Task: estimate the ωB97M-V//ωB97X-D3(BJ) result for the reaction TiOBr⁺(g) → TiBr⁺(g) + O(g) (remark: not checked against measurements; unsure, as CCSD(T) disagrees).
Answer: dissociation energy D_0 5.65 eV

Q: What does ωB97M-V//ωB97X-D3(BJ) give for the gas-phase dissociation Ti(SiH3)(OMe)3⁺ (rearranged) → Ti(SiH3)(OMe)2⁺ (rearranged) + OCH3 (remark: not checked against measurements; a ground state's spin is unsure)?
A: The dissociation energy D_0 is 4.68 eV.

Task: estimate the ωB97M-V//ωB97X-D3(BJ) result for ZrCl3⁻ formation by gas-phase elimination of atomic H from ZrHCl3⁻ (remark: not checked against measurements; a ground state's spin is unsure).
Answer: dissociation energy D_0 3.03 eV

Task: estimate the ωB97M-V//ωB97X-D3(BJ) result for the gas-phase dissociation MoOCl(OiPr)⁺ → MoO(OiPr) + Cl⁺ (remark: not checked against measurements).
Answer: dissociation energy D_0 9.27 eV

Q: What does ωB97M-V//ωB97X-D3(BJ) give for the dissociation of Lu(OH)⁺ into Lu⁺ and OH in the gas phase (remark: not checked against measurements)?
A: The dissociation energy D_0 is 4.50 eV.

Q: What does ωB97M-V//ωB97X-D3(BJ) give for the gas-phase dissociation Hhfac⁻ → CF3C(OH)CC(O)CF3 + H⁻ (parent molecule: hexafluoroacetylacetone (enol)) (remark: not checked against measurements)?
A: The dissociation energy D_0 is 6.02 eV.

Task: estimate the ωB97M-V//ωB97X-D3(BJ) result for the breakup of free SO2(OH)⁺ into the OH⁺ fragment ion and its neutral partner SO2 (remark: not checked against measurements).
Answer: dissociation energy D_0 4.55 eV

Task: estimate the ωB97M-V//ωB97X-D3(BJ) result for the gas-phase dissociation NiMe⁻ → Ni⁻ + CH3 (remark: not checked against measurements; the double hybrid and the other functionals disagree; a ground state's spin is unsure).
Answer: dissociation energy D_0 1.94 eV

Task: estimate the ωB97M-V//ωB97X-D3(BJ) result for the gas-phase dissociation MoO2Me⁻ → Mo(O)Me⁻ + O (remark: not checked against measurements; a ground state's spin is unsure).
Answer: dissociation energy D_0 7.27 eV

Q: What does ωB97M-V//ωB97X-D3(BJ) give for the gas-phase dissociation SnMe3(NSi2H6)⁺ → SnMe3⁺ + NSi2H6 (remark: not checked against measurements)?
A: The dissociation energy D_0 is 1.75 eV.

Q: What does ωB97M-V//ωB97X-D3(BJ) give for the dissociation of Sb(OH)⁺ into Sb⁺ and OH in the gas phase (remark: not checked against measurements; an atom's spin-orbit lowering may be too small)?
A: The dissociation energy D_0 is 3.70 eV.

Q: What does ωB97M-V//ωB97X-D3(BJ) give for the gas-phase dissociation CH2FCN⁻ (much stretched) → CH2F + CN⁻ (parent molecule: fluoroacetonitrile) (remark: not checked against measurements)?
A: The dissociation energy D_0 is 1.06 eV.